| Formula | Space group | Case | Theory | Remark | Result |
|---|---|---|---|---|---|
| CuCl(110) | - | top Cu atom (originally bonded to 3 Cl) carrying 1 Br (the surface has 1 Cl fewer), 1.60 nm² cell | r2SCAN+rVV10 | the whole slab distorted, so it may not be the real surface | Bader partial charge on the copper atom 0.58 e; outward displacement of the Cu atom 0.00 Å; shortest Cu-surface bond distance, d_min 2.26 Å; CN of Cu to the surface (remaining bonds, excluding ligands) 2 |
| ordered Ga0.875Al0.125As | F-43m | copper replacing gallium (Cu_Ga), atomically ordered alloy, substitution at the 4a Wyckoff site, 4 neighbouring As atoms, average site–As distance 2.46 Å | r²SCAN | - | Bader charge of the Cu atom in charge state 0 0.28 e; Bader charge of the Cu atom in charge state -1 0.26 e; Bader charge of the Cu atom in charge state -2 0.20 e |
| ordered In0.25Al0.75P | P-43m | copper interstitial (Cu_i), ordered phase of the alloy | r²SCAN | - | Bader charge of the Cu atom in charge state +1 0.25 e |
| BiSbTe3 | P2/m | copper interstitial (Cu_i), ordered phase of the alloy | r2SCAN+rVV10 | - | Bader charge of the Cu atom in charge state +1 0.20 e |
| ordered Mg0.75Cd0.25Te | P-43m | copper interstitial (Cu_i), ordered phase of the alloy | r2SCAN+rVV10 | - | Bader charge of the Cu atom in charge state +1 0.20 e; Bader charge of the Cu atom in charge state -1 -0.42 e |